First-principles data

Within r²SCAN+D3(BJ), SiSeS (space group #4) is found to have an ω_max(Γ) of the simulation cell of 571.2 cm-1 and an energy of mixing ΔE_mix (reference states: SiS2 and SiSe2, both in space group P21/c) of 5.044 meV atom⁻¹.
RuHCl6 (space group #12) (at 2 GPa) was studied in rVV10, where its ω_max(Γ) of the simulation cell equals 962.0 cm-1 and its maximum atom-resolved spin moment equals 1.508 Bohr magnetons.
Al3Ga2P3Se3 (space group #25) was studied in HSE06, where its ω_max(Γ) of the simulation cell equals 455.1 cm-1 and its energy of mixing ΔE_mix (reference states: Ga5P3Se3 and Al5P3Se3, both in space group Pmm2) equals -7.951 meV atom⁻¹.
wurtzite BP was studied in PBEsol, where its ω_max(Γ) of the simulation cell equals 808.4 cm-1.
CsRb2InBr3Cl (space group Pm) was studied in PBEsol, where its ω_max(Γ) of the simulation cell equals 134.4 cm-1 and its energy of mixing ΔE_mix (reference states: CsRb2InBr4 and CsRb2InCl4, both in space group P2/m) equals 5.103 meV atom⁻¹.
RbIF (space group I4/mmm) was studied in HISS, where its ω_max(Γ) of the simulation cell equals 256.8 cm-1.
KRbTlI3 (space group #15) was studied in r²SCAN, where its ω_max(Γ) of the simulation cell equals 112.4 cm-1 and its energy of mixing ΔE_mix (reference states: K2TlI3 and Rb2TlI3, both in space group Immm) equals 1.158 meV atom⁻¹.
Within rVV10, SbS2 (space group #4) is found to have an ω_max(Γ) of the simulation cell of 455.4 cm-1.